Within PET-OMat-S (machine-learned potential), MnB4 (space group #58) (+2.25% uniaxial strain along [100]) is found to have a ΔE vs. the undeformed cell of 4.819 meV per atom and an axial stress under uniaxial loading (tensile positive) of 9.615 GPa.
Within PET-OMat-S (machine-learned potential), Co4Al3Si (space group #146) (+3.6% shear strain between [1-100] and [0001]) is found to have a ΔE vs. the undeformed cell of 3.973 meV per atom and a shear stress τ of 3.000 GPa.